Computed values

Within LDA, layered hexagonal phase of ZnS with a cadmium cation fraction of 4.17%, constrained to stay flat (zero stress, one Zn₄₆Cd₂S₄₈ special quasirandom structure (SQS)) (remark: not checked against measurements) is found to have a cell length a of 3.921 Å and a c-axis lattice constant of 5.612 Å.

Ca-Zr co-doped h-BN-like AlN (8.33% Ca, 8.33% Zr of cation sites), constrained to be planar (Al₄₀Ca₄Zr₄N₄₈ SQS supercell, one configuration, coherent with wurtzite (0001) at +3% biaxial strain) was studied in r²SCAN (remark: not checked against measurements), where its cell length a equals 3.307 Å and its c-axis lattice constant equals 4.417 Å.

Within PBEsol, layered hexagonal (held flat) AlN with Be on 25% of the cation sites and Sn on 25% of the cation sites (stress-free, one quasi-random Al24Be12Sn12N48 cell) (remark: not checked against measurements) is found to have a cell length a of 3.273 Å and a c-axis lattice constant of 4.583 Å.

Within r2SCAN+rVV10, Sr+Ge co-substituted GaN in the zinc blende structure (cation site fractions: Sr 25%, Ge 25%) (zero stress, one Ga₂₄Sr₁₂Ge₁₂N₄₈ special quasirandom structure (SQS)) (remark: not checked against measurements) is found to have a cell length a of 4.739 Å.

Within LDA, calcium and tin co-doped AlN, rocksalt phase, at 25% and 25% of the cation sites, respectively (zero stress, one Al₂₄Ca₁₂Sn₁₂N₄₈ special quasirandom structure (SQS)) (remark: not checked against measurements) is found to have a cell length a of 4.396 Å.

VAl₃ in I4/mmm (Al3Ti-type structure) was studied in PBEsol, where its cell length a equals 3.740 Å and its c lattice constant equals 8.250 Å.

layered hexagonal (held flat) GaN with P on 4.17% of the anion sites (Ga₄₈P₂N₄₆ supercell, zero stress) was studied in r²SCAN (remark: not checked against measurements), where its cell length a equals 3.320 Å and its c-axis lattice constant equals 4.874 Å.

polar orthorhombic ZrO₂ (space group 29) with cation-site Zn at 3.12% and compensating O vacancies on 1.56% of the O sublattice ((001)-oriented film at +2% biaxial strain, single Zr₃₁ZnO₆₃ special quasirandom structure) was studied in r²SCAN (remark: not checked against measurements), where its cell length a equals 5.386 Å, its b-axis lattice constant equals 5.171 Å and its c-axis lattice constant equals 5.054 Å.

Ruddlesden-Popper Sr4Ti3O10 with 2 La for Sr and 2 Na for Sr in 2 formula units (lowest arrangement found, stress-free, space group Pc, the ideal Ruddlesden-Popper cell's axes a ≤ b) was studied in PBEsol (remark: not checked against measurements; the Ruddlesden-Popper cell can't hold tilts that may lower it; its symmetry isn't settled), where its a-axis length equals 3.852 Å, its b-axis length equals 3.852 Å, its c lattice parameter equals 28.146 Å, its V/f.u. equals 208.79 Å³, its avg. ∠M–X–M (X = anion linking MX₆ octahedra) equals 165.1 ° and its largest cell-angle deviation Δθ_max from 90° equals 0.1 °.

perovskite PbTiO3 ((110) film at 0% biaxial strain, space group P1, pseudocubic axes a ≤ b) was studied in PBEsol (remark: not checked against measurements), where its a-axis length equals 3.862 Å, its b-axis length equals 4.088 Å, its c lattice parameter equals 3.991 Å, its V/f.u. equals 63.01 Å³, its avg. ∠M–X–M (X = anion linking MX₆ octahedra) equals 166.7 ° and its largest cell-angle deviation Δθ_max from 90° equals 0.4 °.

Within r²SCAN, layered hexagonal phase of AlN with an yttrium cation fraction of 33.3%, constrained to stay flat (Al₃₂Y₁₆N₄₈ SQS supercell, one configuration, coherent with wurtzite (0001) at -3% biaxial strain) (remark: not checked against measurements) is found to have a cell length a of 3.250 Å and a c-axis lattice constant of 5.764 Å.

polar orthorhombic (Pca21) ZrO2 with Al on 6.25% of the cation sites and Cl on 3.12% of the anion sites (stress-free, one quasi-random Zr30Al2O62Cl2 cell) was studied in PBEsol (remark: not checked against measurements), where its cell length a equals 5.309 Å, its b-axis lattice constant equals 5.056 Å and its c-axis lattice constant equals 5.086 Å.

Within PBEsol, perovskite SrTiO₃:Ca,Hf (4 Ca_Sr + 4 Hf_Ti per 8 f.u.) (one quasirandom arrangement, vanishing stress tensor, sp. gr. P1, pseudocubic directions labeled so that a ≤ b ≤ c) (remark: not checked against measurements) is found to have an a-axis length of 3.937 Å, a b-axis length of 3.945 Å, a c lattice parameter of 3.951 Å and a V/f.u. of 61.36 Å³.

Within r2SCAN+rVV10, Na+Al co-substituted ZnO in the zinc blende structure (cation site fractions: Na 4.17%, Al 4.17%) (zero stress, one Zn₄₄Na₂Al₂O₄₈ special quasirandom structure (SQS)) (remark: not checked against measurements) is found to have a cell length a of 4.544 Å.

Within PBEsol, layered hexagonal (held flat) ZnO with Cd on 8.33% of the cation sites (clamped to the wurtzite phase's (0001) plane at -1% biaxial strain, one quasi-random Zn44Cd4O48 cell) (remark: not checked against measurements) is found to have a cell length a of 3.227 Å and a c-axis lattice constant of 5.196 Å.

Within PBEsol, sodium and aluminum co-doped ZnO, rocksalt phase, at 25% and 25% of the cation sites, respectively (zero stress, one Zn₂₄Na₁₂Al₁₂O₄₈ special quasirandom structure (SQS)) (remark: not checked against measurements) is found to have a cell length a of 4.267 Å.